DFT results

r2SCAN+rVV10 run on Ba2Eu2BiSbO [I4mm] finished: V_zz(O) = 2.20 ×10²¹ V/m², O quadrupolar asymmetry parameter η_Q = 0.00, O quadrupolar coupling constant C_Q (absolute value) = 1.36 MHz, maximum oxygen nuclear quadrupole resonance (NQR) frequency = 0.408 MHz
r2SCAN meta-GGA run on Ti4AlPN2 [P-6m2] finished: V_zz(Al) = -4.37 ×10²¹ V/m², Al quadrupolar asymmetry parameter η_Q = 0.00, Al quadrupolar coupling constant C_Q (absolute value) = 15.5 MHz, maximum aluminum nuclear quadrupole resonance (NQR) frequency = 4.65 MHz, V_zz(P) = -2.72 ×10²¹ V/m², P quadrupolar asymmetry parameter η_Q = 0.00
r2SCAN+rVV10 run on C12H11CdN9O3 [C2, monoclinic] finished: V_zz(Cd) = 1.12 ×10²¹ V/m², Cd quadrupolar asymmetry parameter η_Q = 0.48
r2SCAN meta-GGA run on GaLaCa2O [P4/mmm, tetragonal] finished: V_zz(Ca) = -2.93 ×10²¹ V/m², Ca quadrupolar asymmetry parameter η_Q = 0.32, Ca quadrupolar coupling constant C_Q (absolute value) = 2.89 MHz, maximum calcium nuclear quadrupole resonance (NQR) frequency = 0.613 MHz, V_zz(La) = -3.91 ×10²¹ V/m², La quadrupolar asymmetry parameter η_Q = 0.00
r2SCAN meta-GGA run on SnZnMg [P6_3mc, hexagonal] finished: V_zz(Mg) = 0.47 ×10²¹ V/m², Mg quadrupolar asymmetry parameter η_Q = 0.00, Mg quadrupolar coupling constant C_Q (absolute value) = 2.28 MHz, maximum magnesium nuclear quadrupole resonance (NQR) frequency = 0.684 MHz, V_zz(Zn) = 1.73 ×10²¹ V/m², Zn quadrupolar asymmetry parameter η_Q = 0.00
r2SCAN meta-GGA run on BiZr5 [Cmmm, orthorhombic] finished: V_zz(Bi) = 6.17 ×10²¹ V/m², Bi quadrupolar asymmetry parameter η_Q = 0.04, Bi quadrupolar coupling constant C_Q (absolute value) = 63.0 MHz, maximum bismuth nuclear quadrupole resonance (NQR) frequency = 10.5 MHz
r2SCAN meta-GGA run on NaLi2IrCl6 [R3] finished: V_zz(Na) = 0.011 ×10²¹ V/m², Na quadrupolar asymmetry parameter η_Q = 0.00, Na quadrupolar coupling constant C_Q (absolute value) = 0.027 MHz, maximum sodium nuclear quadrupole resonance (NQR) frequency = 0.014 MHz
r2SCAN+rVV10 run on Cs3Cd2InBr8 [P-3m1] finished: V_zz(Cd) = -7.57 ×10²¹ V/m², Cd quadrupolar asymmetry parameter η_Q = 0.00, V_zz(In) = -2.36 ×10²¹ V/m², In quadrupolar asymmetry parameter η_Q = 0.00, In quadrupolar coupling constant C_Q (absolute value) = 44.0 MHz, maximum indium nuclear quadrupole resonance (NQR) frequency = 7.33 MHz
r2SCAN meta-GGA run on BiSn3In3 [P-1, triclinic] finished: V_zz(Bi) = -19.0 ×10²¹ V/m², Bi quadrupolar asymmetry parameter η_Q = 0.66, Bi quadrupolar coupling constant C_Q (absolute value) = 194 MHz, maximum bismuth nuclear quadrupole resonance (NQR) frequency = 31.2 MHz
r2SCAN meta-GGA run on Cu4Pd5Cr [P4/mmm, tetragonal] finished: V_zz(Cr) = 0.97 ×10²¹ V/m², Cr quadrupolar asymmetry parameter η_Q = 0.00, Cr quadrupolar coupling constant C_Q (absolute value) = 3.53 MHz, maximum chromium nuclear quadrupole resonance (NQR) frequency = 1.77 MHz
r2SCAN meta-GGA run on La3MnAl3Si2 [P-62m] finished: V_zz(La) = 8.43 ×10²¹ V/m², La quadrupolar asymmetry parameter η_Q = 0.27, La quadrupolar coupling constant C_Q (absolute value) = 42.0 MHz, maximum lanthanum nuclear quadrupole resonance (NQR) frequency = 8.93 MHz, V_zz(Mn) = -3.71 ×10²¹ V/m², Mn quadrupolar asymmetry parameter η_Q = 0.00
r2SCAN meta-GGA run on InRh3La2 [R-3m, rhombohedral] finished: V_zz(In) = -14.0 ×10²¹ V/m², In quadrupolar asymmetry parameter η_Q = 0.00, In quadrupolar coupling constant C_Q (absolute value) = 262 MHz, maximum indium nuclear quadrupole resonance (NQR) frequency = 43.7 MHz
r2SCAN meta-GGA run on CsPtP2O8 [R-3, rhombohedral] finished: V_zz(Cs) = 4.90 ×10²¹ V/m², Cs quadrupolar asymmetry parameter η_Q = 0.00, Cs quadrupolar coupling constant C_Q (absolute value) = 0.406 MHz, maximum cesium nuclear quadrupole resonance (NQR) frequency = 0.087 MHz, V_zz(P) = -4.36 ×10²¹ V/m², P quadrupolar asymmetry parameter η_Q = 0.00
r2SCAN+rVV10 run on lithium tetraiodoindate [P2_1/c, monoclinic] finished: V_zz(Li) = 0.031 ×10²¹ V/m², Li quadrupolar asymmetry parameter η_Q = 0.49, Li quadrupolar coupling constant C_Q (absolute value) = 0.030 MHz, maximum lithium nuclear quadrupole resonance (NQR) frequency = 0.016 MHz, V_zz(In) = 4.14 ×10²¹ V/m², In quadrupolar asymmetry parameter η_Q = 0.98
r2SCAN meta-GGA run on Mo2Ce2C3 [C2/m, monoclinic] finished: V_zz(Mo) = -17.3 ×10²¹ V/m², Mo quadrupolar asymmetry parameter η_Q = 0.05, Mo quadrupolar coupling constant C_Q (absolute value) = 9.23 MHz, maximum molybdenum nuclear quadrupole resonance (NQR) frequency = 2.77 MHz
r2SCAN meta-GGA run on K2TlRh3F12 [R-3m] finished: V_zz(Rh) = -12.4 ×10²¹ V/m², Rh quadrupolar asymmetry parameter η_Q = 0.06
r2SCAN meta-GGA run on MgPt2Zn6 [C2/m] finished: V_zz(Mg) = 2.07 ×10²¹ V/m², Mg quadrupolar asymmetry parameter η_Q = 0.03, Mg quadrupolar coupling constant C_Q (absolute value) = 9.94 MHz, maximum magnesium nuclear quadrupole resonance (NQR) frequency = 2.98 MHz
r2SCAN meta-GGA run on AlRhZr [Pnma, orthorhombic] finished: V_zz(Zr) = 4.91 ×10²¹ V/m², Zr quadrupolar asymmetry parameter η_Q = 0.28, Zr quadrupolar coupling constant C_Q (absolute value) = 20.9 MHz, maximum zirconium nuclear quadrupole resonance (NQR) frequency = 6.17 MHz, V_zz(Rh) = 13.6 ×10²¹ V/m², Rh quadrupolar asymmetry parameter η_Q = 0.54
r2SCAN meta-GGA run on A15 Ta3Au [Pm-3n] finished: V_zz(Ta) = 5.37 ×10²¹ V/m², Ta quadrupolar asymmetry parameter η_Q = 0.00, Ta quadrupolar coupling constant C_Q (absolute value) = 411 MHz, maximum tantalum nuclear quadrupole resonance (NQR) frequency = 88.1 MHz, V_zz(Au) = 0.00 ×10²¹ V/m²
r2SCAN meta-GGA run on Cu2NiFe [R3m, rhombohedral] finished: V_zz(Fe) = 3.83 ×10²¹ V/m², Fe quadrupolar asymmetry parameter η_Q = 0.00, V_zz(Ni) = -1.00 ×10²¹ V/m², Ni quadrupolar asymmetry parameter η_Q = 0.00, Ni quadrupolar coupling constant C_Q (absolute value) = 3.91 MHz, maximum nickel nuclear quadrupole resonance (NQR) frequency = 1.95 MHz
r2SCAN meta-GGA run on Cu3PdCa2Ge4 [P-4m2, tetragonal] finished: V_zz(Ca) = 0.61 ×10²¹ V/m², Ca quadrupolar asymmetry parameter η_Q = 0.39, Ca quadrupolar coupling constant C_Q (absolute value) = 0.604 MHz, maximum calcium nuclear quadrupole resonance (NQR) frequency = 0.128 MHz, V_zz(Pd) = 2.01 ×10²¹ V/m², Pd quadrupolar asymmetry parameter η_Q = 0.00
r2SCAN+rVV10 run on SnCaSeS [Pmm2, orthorhombic] finished: V_zz(Ca) = 0.56 ×10²¹ V/m², Ca quadrupolar asymmetry parameter η_Q = 0.34, Ca quadrupolar coupling constant C_Q (absolute value) = 0.553 MHz, maximum calcium nuclear quadrupole resonance (NQR) frequency = 0.117 MHz, V_zz(Sn) = 1.48 ×10²¹ V/m², Sn quadrupolar asymmetry parameter η_Q = 0.40
r2SCAN meta-GGA run on Ti2SrSb2O [P4/mmm, tetragonal] finished: V_zz(Sr) = 0.13 ×10²¹ V/m², Sr quadrupolar asymmetry parameter η_Q = 0.76, Sr quadrupolar coupling constant C_Q (absolute value) = 0.928 MHz, maximum strontium nuclear quadrupole resonance (NQR) frequency = 0.147 MHz, V_zz(Ti) = 6.85 ×10²¹ V/m², Ti quadrupolar asymmetry parameter η_Q = 0.06
r2SCAN meta-GGA run on Al8Ag2Cu3 [Cmmm, orthorhombic] finished: V_zz(Ag) = 1.30 ×10²¹ V/m², Ag quadrupolar asymmetry parameter η_Q = 0.38
r2SCAN meta-GGA run on Ti4GeAs7 [Pm, monoclinic] finished: V_zz(Ge) = -16.5 ×10²¹ V/m², Ge quadrupolar asymmetry parameter η_Q = 0.02, Ge quadrupolar coupling constant C_Q (absolute value) = 78.1 MHz, maximum germanium nuclear quadrupole resonance (NQR) frequency = 13.0 MHz
r2SCAN+U run on RbFeS2O8 [C2/m, monoclinic] finished: V_zz(S) = -2.83 ×10²¹ V/m², S quadrupolar asymmetry parameter η_Q = 0.20, S quadrupolar coupling constant C_Q (absolute value) = 4.75 MHz, maximum sulfur nuclear quadrupole resonance (NQR) frequency = 2.39 MHz
r2SCAN meta-GGA run on InZnLiCl6 [P-31c, trigonal] finished: V_zz(Li) = -0.02 ×10²¹ V/m², Li quadrupolar asymmetry parameter η_Q = 0.00, Li quadrupolar coupling constant C_Q (absolute value) = 0.019 MHz, maximum lithium nuclear quadrupole resonance (NQR) frequency = 0.010 MHz, V_zz(Zn) = 0.081 ×10²¹ V/m², Zn quadrupolar asymmetry parameter η_Q = 0.00
r2SCAN meta-GGA run on ScYOSe2 [P4/nmm, tetragonal] finished: V_zz(O) = 1.03 ×10²¹ V/m², O quadrupolar asymmetry parameter η_Q = 0.00, O quadrupolar coupling constant C_Q (absolute value) = 0.641 MHz, maximum oxygen nuclear quadrupole resonance (NQR) frequency = 0.192 MHz
r2SCAN meta-GGA run on CuGa4 [Cmmm] finished: V_zz(Cu) = 0.35 ×10²¹ V/m², Cu quadrupolar asymmetry parameter η_Q = 0.48, Cu quadrupolar coupling constant C_Q (absolute value) = 1.88 MHz, maximum copper nuclear quadrupole resonance (NQR) frequency = 0.974 MHz, V_zz(Ga) = -3.58 ×10²¹ V/m², Ga quadrupolar asymmetry parameter η_Q = 0.43
r2SCAN meta-GGA run on Sc6TcTl2 [P-62m] finished: V_zz(Tc) = 6.76 ×10²¹ V/m², Tc quadrupolar asymmetry parameter η_Q = 0.00, Tc quadrupolar coupling constant C_Q (absolute value) = 21.1 MHz, maximum technetium nuclear quadrupole resonance (NQR) frequency = 3.51 MHz, V_zz(Tl) = 42.7 ×10²¹ V/m², Tl quadrupolar asymmetry parameter η_Q = 0.00
r2SCAN meta-GGA run on beta-tellurium(VI) oxide finished: V_zz(Te) = -2.39 ×10²¹ V/m², Te quadrupolar asymmetry parameter η_Q = 0.00, V_zz(O) = 16.5 ×10²¹ V/m², O quadrupolar asymmetry parameter η_Q = 0.52, O quadrupolar coupling constant C_Q (absolute value) = 10.2 MHz, maximum oxygen nuclear quadrupole resonance (NQR) frequency = 2.93 MHz
r2SCAN+rVV10 run on Zn2SrRb2Se4 [C2/m, monoclinic] finished: V_zz(Rb) = -1.09 ×10²¹ V/m², Rb quadrupolar asymmetry parameter η_Q = 0.24, Rb quadrupolar coupling constant C_Q (absolute value) = 3.53 MHz, maximum rubidium nuclear quadrupole resonance (NQR) frequency = 1.78 MHz, V_zz(Sr) = 7.14 ×10²¹ V/m², Sr quadrupolar asymmetry parameter η_Q = 0.13